Computed values

compound	symmetry	system	functional	remark	true stress at the first instability (by a soft phonon) [GPa]	engineering compressive strain at the first instability [%]
rhombohedral germanium(II) telluride (GeTe)	R3m	polar rhombohedral structure, in compression along [2-1-10], other stresses relaxed	DFT-r2SCAN	not checked against measurements; approximate; only a few wavevectors were tested	8.43	12.9